DFT results

Calculations on the reaction SiH3OC(CH3)(CHC(CH3)(O))* → SiH2OC(CH3)(CHC(CH3)(O))* + H* on Ru(0001) with harmonic transition-state theory on rev-vdW-DF2 (remark: this method missed its lab check on barriers; it probably has a faster way to split; no saddle, as the path falls straight to the products; a reactant or product has no intact minimum) yield a log10 of the reverse rate coefficient in s⁻¹ per surface site at 300 °C, for unit coverages of the reacting species of 12.4.